{"compound": "CCHCHCHCCHCH2CO(ads) on Rh(211)", "method": "RPBE//rev-vdW-DF2", "remark": "the same calculation in rev-vdW-DF2 missed its lab check", "formation energy (against CH4(g), H2O(g) and H2(g)) [eV]": 10.37}
{"compound": "molecular O2 at an interstitial site in a-InGaZnO4 with a reduced density of 5.53 g/cm³", "system": "at the edge of a void, where it stays an S = 1 O2 molecule at net charge 0, neither O attached to a metal, electron chemical potential at the CBM, O2 gas reservoir", "method": "HSE06 (relaxed in HSE06)", "remark": "a learned potential made the glass; not checked against measurements, and a related check on crystals missed; without dispersion; one site in one model", "formation energy (charge 0) [eV]": 0.09, "formation energy (charge -1) [eV]": 0.19, "formation energy (charge -2) [eV]": -0.18}
{"compound": "CH3C(C)CH adsorbed on Ru(0001) precovered with 2.0 CN per nm²", "system": "1.02 nm² cell", "method": "RPBE//rev-vdW-DF2", "remark": "the same calculation in rev-vdW-DF2 missed its lab check on clean surfaces", "formation energy (against CH4(g) and H2(g)) [eV]": 4.36, "change in adsorption energy from the clean surface (positive if weaker) [eV]": 0.06}
{"compound": "CH adsorbed on Ir(211)", "method": "rev-vdW-DF2", "remark": "this method missed its lab check", "formation energy (against CH4(g) and H2(g)) [eV]": 0.45}
{"compound": "MoCp adsorbed on Mo(321)", "method": "optB88-vdW//rev-vdW-DF2", "remark": "the same calculation in rev-vdW-DF2 missed its lab check", "formation energy (against Mo(s), CH4(g) and H2(g)) [eV]": 4.00}
{"compound": "Sc(cyclo[CCHCHCHCH])Cp2 adsorbed on Al/Sc-terminated Al3Sc(111)", "method": "RPBE//rev-vdW-DF2", "remark": "the same calculation in rev-vdW-DF2 missed its lab check; the surface itself rearranges", "formation energy (against Sc(s), CH4(g) and H2(g)) [eV]": 17.14}
{"compound": "AlI4 adsorbed on Al-terminated Al3Ti(110)", "method": "r2SCAN+rVV10//rev-vdW-DF2", "remark": "the same calculation in rev-vdW-DF2 missed its lab check; a pose with a barely broken bond is lower; some starts fell apart, so it may be short-lived", "formation energy (against Al(s), HI(g) and H2(g)) [eV]": -5.85}
{"compound": "CH3N(CH3)CH2CN(CH3)CH3 adsorbed on Co(0001)", "method": "rev-vdW-DF2", "remark": "this method missed its lab check", "formation energy (against CH4(g), NH3(g) and H2(g)) [eV]": 4.96}